Sb2STe2 (R3m, no. 160), 2D slab, 2 layers by SevenNet-0+D3(BJ) (machine-learned potential) => cleavage energy 0.44 J m-2
BN (boron nitride) (P-6m2, no. 187), 2D slab, 4 layers by LDA => cleavage energy 0.19 J m-2